hexagonal tungsten diarsenide (WAs2) (space group P6422), in the TaAs2 lattice
functional: v2-sregTM
theoretical band gap: 0.00 eV

hexagonal ScZrN (space group P-6m2)
functional: r2SCAN-L
heat of formation: -1.34 eV per atom

In3GaSe2S2 (space group Cm), at 3 GPa
functional: r2SCAN+D3(BJ)
average volume per atom: 22.2 Å^3/atom

tetragonal KNaTl2Si2 (space group P4mm)
functional: PBEsol
remark: doubtful
density of states within about 0.2 eV of the Fermi energy: 0.266 states/eV per atom

orthorhombic Y2BC3 (space group Imm2)
functional: PBEsol
heat of formation: 0.06 eV per atom

ZrIrZnIn (space group F-43m), -1% uniaxial strain along [110]
functional: HSE06
remark: doubtful: differences from other cells or methods may come from unequal k-meshes, smearings or other settings; without LO-TO splitting
highest optical phonon frequency at Γ: 203 1/cm

Ga2AlB2Sb5 (space group R3m)
functional: PBEsol
lowest q = 0 optical phonon frequency ν_opt (minus sign if imaginary): 34.06 1/cm

monoclinic calcium pyroantimonate (Ca2Sb2O7) (space group C2/m)
functional: r2SCAN
remark: without LO-TO splitting
highest optical phonon frequency at Γ: 851 1/cm